First-principles data

Compound & System & Theory & Remark & Rh 3d5/2 core-level binding energy relative to EF (calibrated against one experimental peak) [eV] & Rh 3d5/2 core-level shift with respect to the substrate line [eV] & Initial-state contribution to the Rh 3d5/2 core-level shift relative to the substrate peak [eV] & Final-state contribution to the Rh 3d5/2 core-level shift relative to the substrate peak [eV] \\
\hline
clean (111) surface of rhodium & surface Rh atom (bonded to 9 Rh, and to Cl and Mo of the adsorbate; 0.2 Å above the adsorbate-free surface's top heavy atom; one of 2 alike) beside the adsorbed product of the step MoCl5 → MoCl4* + Cl*, surface concentration Γ = 1.01 nm⁻² & r2SCAN ΔSCF on r2SCAN+rVV10 geometries & its lab check passed, but had no case like this; the product may have lower forms & 306.97 & -0.25 & -0.32 & 0.07 \\